r2SCAN+rVV10 predicts that a neutral native Mo interstitial (Mo$_{\mathrm{i}}$) in ordered W$_{0.25}$Mo$_{0.75}$Se$_{2}$ [Imm2, no. 44] (24-atom supercell) (remark: doubtful: the cells may differ in a second way, such as a distortion that only some of them made, so their differences needn't come from the stated change) has a largest shift of a host atom of 1.041 Å.

r²SCAN gives neutral interstitial B (B$_{\mathrm{i}}$) in Zr$_{5}$CN$_{4}$ [Immm, no. 71] (30-atom supercell) a largest shift of a host atom of 0.367 Å.

r²SCAN gives a neutral vacant O site (Va$_{\mathrm{O}}$) (site 1 of 2) in YGe$_{2}$TaO$_{8}$ [I$\bar{4}$m2, no. 119] (36-atom supercell) a largest shift of a host atom of 0.339 Å.

r²SCAN gives a neutral native P interstitial (P$_{\mathrm{i}}$) in ordered Hf$_{0.25}$Zr$_{0.75}$P [P3m1, no. 156] (32-atom supercell) a largest shift of a host atom of 0.231 Å.

r²SCAN predicts that a neutral native La interstitial (La$_{\mathrm{i}}$) in Zn$_{9}$Ru$_{2}$La$_{3}$ [C2/m, no. 12] (28-atom supercell) has a largest shift of a host atom of 1.416 Å.

r²SCAN gives a neutral vacant In site (Va$_{\mathrm{In}}$) (site 1 of 2) in GaIn$_{3}$N$_{2}$As$_{2}$ [Amm2, no. 38] (32-atom supercell) a largest shift of a host atom of 0.553 Å.

r²SCAN gives a neutral Cl interstitial in RbCaVCl6 [P312] (27-atom cell) (remark: doubtful: the result may have an error that comes from the set-up or the analysis) a largest shift of a host atom of 2.755 Å.

r²SCAN gives a neutral vacant Sc site (Va$_{\mathrm{Sc}}$) (8-fold site) in BiSc$_{4}$Se$_{2}$ [P2$_{1}$/m, no. 11] (28-atom supercell) a largest shift of a host atom of 0.205 Å.

r²SCAN predicts that a neutral Sc vacancy (site 2 of 3) in Sc6Cu2O [P21/c] (36-atom cell) has a largest shift of a host atom of 0.241 Å.

r²SCAN gives a neutral N vacancy (4-fold site) in LaTaN2O [Pmc21] (40-atom cell) a largest shift of a host atom of 0.427 Å.

r²SCAN predicts that a neutral native Sb interstitial (Sb$_{\mathrm{i}}$) in ordered In$_{0.75}$Ga$_{0.25}$Sb [C2, no. 5] (24-atom supercell) (remark: doubtful: a label or description may not fit the structure that was computed) has a largest shift of a host atom of 2.708 Å.

r²SCAN predicts that a neutral native Cu interstitial (Cu$_{\mathrm{i}}$) in CuZrSc$_{4}$ [P4/mmm, no. 123] (24-atom supercell) has a largest shift of a host atom of 0.749 Å.

r2SCAN+D3(BJ) predicts that neutral interstitial Cu (Cu$_{\mathrm{i}}$) in PbBrI [R$\bar{3}$m, no. 166] (24-atom supercell) has a largest shift of a host atom of 0.128 Å.

r2SCAN+D3(BJ) gives a neutral Se interstitial in In5Ga3Se7S [P1] (32-atom cell) a largest shift of a host atom of 0.778 Å.

r²SCAN predicts that neutral interstitial B (B$_{\mathrm{i}}$) in AuPt$_{3}$ [R$\bar{3}$m, no. 166] (36-atom supercell) has a largest shift of a host atom of 0.113 Å.

r²SCAN predicts that a neutral N interstitial in LaY3Te4 [Cmmm] (48-atom cell) has a largest shift of a host atom of 0.492 Å.